Calculated properties

The (100) facet of Hf2Ti4In3 (space group C2/m) (13.8 Å thick) was studied in r2SCAN+D3(BJ), where its calculated band gap equals 0.00 eV.
The (11-20) surface of MgTi2C (space group R3m) (9.2 Å film) was studied in DFT-PBEsol, where its calculated band gap equals 0.00 eV.
Within DFT-HSE06, Pb2Sn2SeTe3 (space group C2/m) is found to have a calculated band gap of 0.55 eV.
AuAgSn2 (space group P21/m) was studied in HSEsol, where its calculated band gap equals 0.00 eV.
Within DFT (LDA), a (010) film of Nb3MoRu2 (about 13 Å thick ({110} on the underlying cubic axes), with Ir for the outermost Ru) is found to have a calculated band gap of 0.00 eV.
A slab cut parallel to the (100) plane of Ta7Mo (slab thickness ca. 9 Å, Miller indices {110} in the underlying cubic lattice, Mn substitution at the outermost Mo positions) was studied in DFT-HSE06, where its calculated band gap equals 0.00 eV.
Within DFT-HSE06, the (100) facet of Rh2O3(II)-type gallia (3.7 Å thick) is found to have a calculated band gap of 3.52 eV. Experimentally, bulk Ga2O3 (β, C2/m) has an optical gap of 4.7 eV (single crystal, (100) face, UV transmission).
A two-dimensional crystal of CoTeI (space group C2/m) (1 ML) was studied in HSEsol, where its calculated band gap equals 1.41 eV.
The (001) facet of RhPtPd4 (space group C2/m) (12.6 Å thick) was studied in DFT-HSE06, where its calculated band gap equals 0.00 eV.
The (100) surface of Hf4VN4 (space group I4/m) (6.9 Å film) was studied in DFT-r2SCAN, where its calculated band gap equals 0.00 eV.
Within DFT-r2SCAN, the (110) surface of Ti4RuAg (space group P4/mmm) (6.4 Å film) is found to have a calculated band gap of 0.00 eV.
The (001) facet of Mg5ZnGa6 (space group Immm) (12.7 Å thick) was studied in DFT-HSE06, where its calculated band gap equals 0.00 eV.
Within DFT-HSE06, the (110) facet of RhCu4Al5 (space group P4/m) (9.3 Å thick) is found to have a calculated band gap of 0.00 eV.
Within DFT-r2SCAN, the (010) surface of Fe3Ni (space group Immm) (9.8 Å film) is found to have a calculated band gap of 0.00 eV.
A two-dimensional crystal of RhSbS3 (space group P21/m) (1 ML) was studied in r2SCAN+D3(BJ), where its calculated band gap equals 0.44 eV.
Within DFT-PBEsol, a slab cut parallel to the (010) plane of Au4AgSn (thickness ≈ 13 Å, indices referred to the ordered cell) is found to have a calculated band gap of 0.00 eV.